rev-vdW-DF2 gives NbSeTe in P63mc a mean atomic volume of 25 Å³/atom.
r2SCAN+rVV10 predicts that NbMoSe<sub>4</sub> in Cm has a mean atomic volume of 21 Å³/atom.
DFT (PBEsol) gives ordered CuIn<sub>0.5</sub>Ga<sub>0.5</sub>S<sub>2</sub> in I-4 a mean atomic volume of 20 Å³/atom.
Stillinger-Weber (force field) gives Cd<sub>4</sub>Zn<sub>3</sub>Se<sub>7</sub> in Imm2 a mean atomic volume of 25 Å³/atom.